Calculated properties

MnFeCo2Ni4 in Pmm2, using the MnFePd2Ni4 cell parameters by optPBE-vdW -> N(E) within ~0.2 eV of E_F 0.958 states/eV per atom, spin polarisation near the Fermi level -53.43 %, highest spin moment of any atom 3.426 Bohr magnetons
LaY4 in Cmmm by MS-PBEl -> N(E) within ~0.2 eV of E_F 1.633 states/eV per atom, total-energy difference E − E_R-3m 0.82 meV per atom
Li2CaAsP in I4mm by WC -> N(E) within ~0.2 eV of E_F 0.160 states/eV per atom
AlCu5 in P2/m, on the lattice of NiCu5 by DFT-HSE06 -> N(E) within ~0.2 eV of E_F 0.225 states/eV per atom
ZrWS3Se in Pm, +4.5% [001] uniaxial strain, lateral dimensions fixed by DFT-HSE06 -> N(E) within ~0.2 eV of E_F 0.292 states/eV per atom
BiTeSe3 in P21/m, pressure: 6 GPa by DFT-PBEsol (remark: doubtful: it relaxed to a cell whose proportions differ from the given one's by over 8%) -> N(E) within ~0.2 eV of E_F 0.234 states/eV per atom
Sc2TiIn in P4/mmm by DFT-HSE06 -> N(E) within ~0.2 eV of E_F 0.804 states/eV per atom, mean Fermi velocity ⟨v_F⟩ 3.967 10⁵ m/s, Voigt–Reuss–Hill shear modulus 41.62 GPa, E_VRH 106.1 GPa, elastic stiffness constant C11 141.8 GPa, elastic stiffness constant C12 19.63 GPa
Sc6RuSe2 in P-62m, pressure: 6 GPa by v2-sregTM -> N(E) within ~0.2 eV of E_F 0.933 states/eV per atom
Fe4Co3Ni in I4/mmm by DFT-r2SCAN -> N(E) within ~0.2 eV of E_F 0.832 states/eV per atom, spin polarisation near the Fermi level -69.69 %, highest spin moment of any atom 2.984 Bohr magnetons
Cr3Re4 in I4/mmm, under +2.25% shear between [100] and [001] by MS2 -> N(E) within ~0.2 eV of E_F 0.915 states/eV per atom
TaPCl in Cm, +2% biaxial (001) strain at constant perpendicular cell length by DFT-r2SCAN -> N(E) within ~0.2 eV of E_F 0.244 states/eV per atom
HfSiC2 in Pmm2 by DFT-r2SCAN -> N(E) within ~0.2 eV of E_F 0.347 states/eV per atom, mean Fermi velocity ⟨v_F⟩ 6.035 10⁵ m/s
BaCu6As2 in P4/mmm by mBEEF -> N(E) within ~0.2 eV of E_F 0.297 states/eV per atom
RuIr in Pmma by LAK -> N(E) within ~0.2 eV of E_F 0.882 states/eV per atom, mean Fermi velocity ⟨v_F⟩ 5.143 10⁵ m/s
Co4PdFe in Pmm2 by DFT-PBEsol -> N(E) within ~0.2 eV of E_F 0.940 states/eV per atom, spin polarisation near the Fermi level -69.91 %, highest spin moment of any atom 2.699 Bohr magnetons, local orbital moment on the most magnetic species 0.060 Bohr magnetons, Voigt–Reuss–Hill shear modulus 94.91 GPa, E_VRH 249.0 GPa
Ti3Se4 in C2/m, [001] axis strained uniaxially by +1.5% by DFT-PBEsol -> N(E) within ~0.2 eV of E_F 0.805 states/eV per atom, highest spin moment of any atom 0.000 Bohr magnetons, total energy per atom referenced to zero strain 0.837 meV per atom, uniaxial stress (+ tensile, − compressive) 1.163 GPa